DFT results

MACE-MPA-0 (machine-learned potential) predicts that In$_{2}$KCP (#99) (-2.25% biaxial strain in the (110) plane, other dimensions held) has an elastic strain energy of 4.937 meV atom⁻¹ and a direction-averaged in-plane stress σ$_{ip}$ (positive for tension) of -1.223 GPa.

PBE+D3(BJ) gives cubic lithium bismuthide (#225) (+2.4% biaxial strain in the (001) plane) an elastic strain energy of 2.426 meV atom⁻¹ and a direction-averaged in-plane stress σ$_{ip}$ (positive for tension) of 1.049 GPa.

GGA-PBE gives Cd2AlNbS6 (R3) (+0.75% biaxial strain in the (11-20) plane) an elastic strain energy of 0.504 meV atom⁻¹ and a direction-averaged in-plane stress σ$_{ip}$ (positive for tension) of 0.615 GPa.

PET-OMAD-S (machine-learned potential) gives Ni3Zn2Al (P4/mmm) (-2.4% uniaxial strain along [110]) an elastic strain energy of 2.593 meV atom⁻¹ and a uniaxial stress σ (positive in tension) of -3.266 GPa.

CHGNet 0.3.0+D3(BJ) (machine-learned potential) gives arsenic triselenide (As$_{2}$Se$_{3}$) (#12) (+2% uniaxial strain along [001]) (remark: doubtful: it relaxed to a cell whose proportions differ from the given one's by over 8%) an elastic strain energy of 0.250 meV atom⁻¹ and a uniaxial stress σ (positive in tension) of 0.148 GPa.

SevenNet-0 (machine-learned potential) predicts that VP$_{2}$O$_{7}$ (#4) (+2.4% biaxial strain in the (100) plane, other dimensions held) has an elastic strain energy of 4.881 meV atom⁻¹ and a direction-averaged in-plane stress σ$_{ip}$ (positive for tension) of 2.653 GPa.

Stillinger-Weber (force field) gives zinc-blende ZnS (#216) (+1% biaxial strain in the (111) plane) an elastic strain energy of 1.155 meV atom⁻¹ and a direction-averaged in-plane stress σ$_{ip}$ (positive for tension) of 0.921 GPa.

GGA-PBE gives GaIn$_{2}$As$_{3}$ (#44) (+2% biaxial strain in the (001) plane) an elastic strain energy of 4.773 meV atom⁻¹ and a direction-averaged in-plane stress σ$_{ip}$ (positive for tension) of 1.457 GPa.

GGA-PBEsol gives HgCdSeTe (Pmm2) (-1.5% biaxial strain in the (010) plane) an elastic strain energy of 3.114 meV atom⁻¹ and a direction-averaged in-plane stress σ$_{ip}$ (positive for tension) of -1.020 GPa.

SevenNet-l3i5 (machine-learned potential) predicts that ordered MnS$_{0.5}$Te$_{0.5}$ (#160) (+1.5% shear strain between [0001] and [11-20]) has an elastic strain energy of 0.200 meV atom⁻¹ and a shear stress σ$_{s}$ of 0.162 GPa.

GGA-PBEsol predicts that wurtzite ZnSe (P63mc) (+1.5% biaxial strain in the (0001) plane) has an elastic strain energy of 3.711 meV atom⁻¹ and a direction-averaged in-plane stress σ$_{ip}$ (positive for tension) of 1.873 GPa.

r2SCAN+D3(BJ) gives AuCsSe (#63) (+3.6% uniaxial strain along [100], other dimensions held) an elastic strain energy of 5.021 meV atom⁻¹ and a uniaxial stress σ (positive in tension) of 1.228 GPa.